Calculated properties

r2SCAN meta-GGA gives Cs2MgSi (space group Cmcm) a mh* (harmonic average over directions) of 0.795 m₀. EAM (force field) predicts that Zr2Al3 (space group Fdd2) (-3% (001) biaxial strain) has a V/N of 19.6 A^3/atom. DFT (PBEsol) predicts that LiS (space group P6_3/mmc) (+3% (0001) biaxial strain) has a V/N of 16.7 A^3/atom. r2SCAN meta-GGA gives ordered Al0.5In0.5S (space group R-3m) a density of electronic states g(E) within roughly 0.2 eV on either side of the Fermi level of 0.062 states/eV per atom, a GH of 24.68 GPa, a Hill-averaged Young's modulus of 65.42 GPa, a c11 of 119.7 GPa, a c12 of 37.97 GPa and a c13 of 31.57 GPa. RPA@PBEsol gives Fe2Al2Si (space group P-3m1) (remark: doubtful: it includes the strain energy of another functional's geometry) a formation enthalpy of -0.22 eV/atom. r2SCAN meta-GGA gives Ir4PdNi (space group Amm2) a density of electronic states g(E) within roughly 0.2 eV on either side of the Fermi level of 1.393 states/eV per atom. r2SCAN+D3(BJ) gives Mo4Se5Te3 (space group P3m1) a density ρ of 7.238 g/cm3, a nearest-neighbor distance averaged over all atoms of 2.580 angstrom, an a of 3.389 angstrom, a cell length c of 26.79 angstrom and a mean distance between the molybdenum site and the 6 closest atoms of 2.601 angstrom. optB88-vdW gives La8Sb3As2S3 (space group C2/m) (uniaxial strain ε = +1% along [001]) a theoretical band-gap energy of 0.00 eV. DFT-LDA gives ScCoC (space group P4_2/mmc) (ferromagnetic (110) planes stacked antiferromagnetically) (remark: doubtful) a magnetic moment per atom of 0.00 μ_B/atom. MACE-MPA-0 (machine-learned potential) predicts that RhNiCu3Al5 (space group P4mm) has a c44 of 88.87 GPa, a VRH Poisson's ratio of 0.339, a polycrystalline longitudinal elastic wave velocity vl of 5.861 km s⁻¹, a polycrystalline transverse sound velocity of 2.896 km s⁻¹ and a θD from the mean sound velocity of 412.3 K. HSE06 hybrid DFT gives YAu2Cu3O6 (space group C2/m) a theoretical band-gap energy of 1.47 eV. HSE06 hybrid DFT gives InVO4 (space group I41/a) a theoretical direct band gap of 3.348 eV. EAM (force field) gives Ti10PdPt (space group C2/m) a GH of 30.92 GPa, a Hill-averaged Young's modulus of 85.91 GPa, a VRH Poisson's ratio of 0.389, a polycrystalline longitudinal elastic wave velocity vl of 5.248 km s⁻¹, a polycrystalline transverse sound velocity of 2.234 km s⁻¹ and a θD from the mean sound velocity of 290.0 K. DFT (PBEsol) gives AuZn5 (space group P2_1/m) (-2.25% (010) biaxial strain) a V/N of 14.4 A^3/atom. HSEsol+SOC gives Ba3C (space group Cmme) a V/N of 40.2 A^3/atom. DFT (PBEsol) predicts that SnSi3O8 (space group C2) (+1.5% biaxial strain in the (001) plane) (remark: doubtful) has a mh* (harmonic average over directions) of 4.919 m₀. SevenNet-0 (machine-learned potential) predicts that Zr2PtNi3In2 (space group P-4m2) (remark: doubtful: it relaxed to a cell whose proportions differ from the given one's by over 8%) has a V/N of 16.5 A^3/atom. rVV10 predicts that C2MgN2Se2 (space group P2_1/c) (pressure: 4.5 GPa) has a V/N of 16.5 A^3/atom. TASK gives T-phase BiFeO3 a theoretical band-gap energy of 2.48 eV. DFT (PBEsol) predicts that Mn3Fe7Ni2Pd2 (space group P4mm) (remark: doubtful) has an a of 2.524 angstrom, a cell length c of 24.81 angstrom, a density ρ of 9.304 g/cm3 and a nearest-neighbor distance averaged over all atoms of 2.467 angstrom. mBEEF predicts that HfZrPt12In2 (space group I4/mmm) (+4.5% (110) biaxial strain) has a density of electronic states g(E) within roughly 0.4 eV on either side of the Fermi level of 0.470 states/eV per atom. r2SCAN meta-GGA gives MgHf2Pt4Zn (space group R-3m) (uniaxial strain ε = +2.4% along [0001]) a density of electronic states g(E) within roughly 0.2 eV on either side of the Fermi level of 0.462 states/eV per atom, a ΔE vs. the undeformed cell of 3.647 meV atom⁻¹ and an applied uniaxial stress (σ > 0 for tension) of 2.718 GPa. MACE-MPA-0 (machine-learned potential) predicts that SrSnSe2 (space group P4/mmm) has a bulk modulus of 44 GPa. r2SCAN meta-GGA predicts that Mg2LaTaO6 (space group R-3) has a V/N of 12.8 A^3/atom. MS2 gives ZnS (space group P6_3/mmc) (remark: doubtful: it includes the strain energy of another functional's geometry) an energy relative to wurtzite of 304.3 meV atom⁻¹. vdW-DF-cx gives W2IrPtNi2 (space group P4mm) (remark: doubtful) a density of electronic states g(E) within roughly 0.2 eV on either side of the Fermi level of 0.933 states/eV per atom. HSE06 hybrid DFT predicts that LaAuS2 (space group Pnnm) has a theoretical band-gap energy of 2.44 eV. DFT (PBEsol) predicts that TlCrF6 (space group R-3) (+1.5% biaxial strain in the (0001) plane) has an a of 5.191 angstrom, a cell length c of 14.05 angstrom, a density ρ of 5.625 g/cm3, a nearest-neighbor distance averaged over all atoms of 1.933 angstrom, a minimum first-shell distance around F of 1.895 angstrom and a longest F bond length in the first coordination shell of 1.895 angstrom. r2SCAN+rVV10 gives Ag7Tl (space group Fm-3m) (remark: doubtful: the k-mesh, or the interpolation on it, may be too coarse) a density of electronic states g(E) within roughly 0.2 eV on either side of the Fermi level of 0.203 states/eV per atom. DFT-LDA gives HfZr4Zn (space group P4/mmm) a V/N of 20.0 A^3/atom. r2SCAN meta-GGA gives ScB3N4 (space group Amm2) a V/N of 8.1 A^3/atom. revTPSS gives Ca3Al3Si2NbO14 (space group P321) (remark: doubtful) a mh* (harmonic average over directions) of 2.962 m₀.